First-principles data

[MACE-MPA-0 (machine-learned potential)] tetragonal OsBeSi (I4mm): enthalpy of formation = -0.49 eV per atom
[LAK] trigonal SnMo2S6 (P-3m1): density of states within about 0.2 eV of the Fermi energy = 0.272 states/eV per atom
[HSEsol] trigonal Bi4S4ICl3 (P3m1): theoretical Eg = 2.22 eV
[r2SCAN+D3(BJ)] 1T-vanadium ditelluride, (0001) biaxial strain, ε = -4.5%: density of states within about 0.2 eV of the Fermi energy = 0.574 states/eV per atom, average electron speed at the Fermi level = 2.385 10⁵ m/s, spin polarization near EF = 70.11 %, largest atomic spin magnetic moment = 1.605 μB, strain energy per atom = 23.59 meV/atom, half-trace of the in-plane stress tensor (compression negative) = -3.707 GPa